DFT results

| crystal | symmetry | case | functional | result |
|---|---|---|---|---|
| InAlN2 | P3m1 | +2% biaxial strain in the (0001) plane | DFT-PBE | out-of-plane strain normal to (0001) -1.098 % |
| Al2HfO6Pb | No. 123 | on the lattice of BaAl2HfO6 | HSE06@PBE | calculated minimum vertical band gap 4.214 eV |
| AgH2LiO2 | No. 6 | at 4 GPa | DFT-PBEsol | atomic volume 9.2 Å³ per atom |
| CuRh | No. 51 | - | DFT-PBE | N(E) within ~0.2 eV of E_F 1.247 states/eV per atom; avg. Fermi velocity v_F 2.636 10⁵ m/s; spin polarization near the Fermi level -13.98 %; max. atomic spin moment m_s 0.664 μ_B |